Formula  System  Method  Remark  log10 of the uptake rate ratio of Cu(111) to SiOCH at 150 °C  log10 of the uptake rate ratio of Cu(111) to SiOCH at 250 °C  log10 of the uptake rate ratio of Cu(111) to SiOCH at 350 °C
bare Cu(111) versus methylated amorphous SiO2 (SiOCH model) with 2.8 Si-CH3 per nm² and 1.4 OH per nm²  initial uptake of hydridodimethylaluminium with no inhibitor, precursor pressure of 10 Pa  transition-state theory on optB88-vdW//r²SCAN+rVV10 (no better than guessing on published processes)  r2SCAN+rVV10 missed its lab check on sticking probabilities; first steps on ideal surfaces, not a film's selectivity; one patch of a glass that a learned potential made; the slab may have a lower form; this approach missed its lab check on selectivity; uptake on Cu(111) may be too high  0.0  0.0  0.0